First-principles data

germanium dangling bond with three silicon neighbors near the interface between SiO₂ and relaxed Si₀.₇₅Ge₀.₂₅(001), 0.5 Å into the Si0.75Ge0.25 from interface 2, total charge +1, reaction: Ge-H → bare Ge + H in a nearby bond | r2SCAN + harmonic transition-state theory (remark: one path at one site in one model; the products have a lower arrangement; only H's modes are counted; no tunnelling; the same calculation in HSE06 missed its lab check) | kinetic isotope effect on the reverse rate constant, k_H/k_D, at 125 °C 1.9 | kinetic isotope effect on the reverse rate constant, k_H/k_D, at 400 °C 1.6